Sn4Ge9Si3 (space group Cm), biaxial ε∥ = -3%, (100) plane | HSE06 | computed Eg (direct): 0.290 eV
GaAlO3 (space group R-3), uniaxially strained by +2.4% along [0001], zero transverse strain | PBE | hole conductivity effective mass (directional harmonic mean): 1.672 m₀ | E_strain: 5.752 meV atom⁻¹ | σ (uniaxial, tension positive): 8.673 GPa
ZrTiSn2S8 (space group P2/m) | PBE+D3(BJ) | heat of formation: -0.96 eV atom⁻¹
InScN2 (space group P3m1), at 6 GPa | LDA | computed Eg (direct): 1.715 eV
SnSiGe8C2 (space group Cm), +1.6% biaxial (010) strain at constant perpendicular cell length | PBEsol | D(E) averaged from about 0.4 eV below to about 0.4 eV above EF: 0.111 states/eV per atom | E_strain: 6.181 meV atom⁻¹ | mean in-plane stress (negative in compression): 3.131 GPa
zincblende beryllium oxide, +1.6% biaxial (111) strain at constant perpendicular cell length | GW (G0W0@PBE) | computed electronic band gap: 9.19 eV [expt.: unstrained BeO (P63mc): band gap 10.6 eV]
Hf3Nb2C5 (space group R-3m), biaxial ε∥ = +0.8%, (0001) plane | MACE-MPA-0 (machine-learned potential) | volume: 12.2 Å3/atom
Ca3NCl3 (space group Pm-3m) | PBE+D3(BJ) | volume: 21.8 Å3/atom
Al2Cu (space group P-3m1), biaxial ε∥ = +1%, (0001) plane | PET-OMat-S (machine-learned potential) (remark: without LO-TO splitting) | highest optical phonon frequency at Γ: 330 1/cm
FeCoB2 (space group P2_1/m) | LDA | net magnetization: 0.25 μB per atom
Li6O2ClBr (space group P4/mmm) | PBE | cell parameter a: 3.936 Å | lattice constant c: 7.876 Å | ρ_calc: 2.572 g/cm^3 | average distance from each atom to its closest neighbor: 2.120 Å
Nb3TaO8 (space group C222) | PET-OMAD-S (machine-learned potential) | volume: 11.8 Å3/atom